| Compound | Space group | Case | Functional | Calculated band gap [eV] |
|---|---|---|---|---|
| monoclinic CaSnSb₂O₈ | C2/m, monoclinic | lattice parameters set to CaSnAs₂O₈ values | HSEsol | 2.94 |
| orthorhombic AgSbS | Pnma, orthorhombic | - | HSEsol | 0.76 |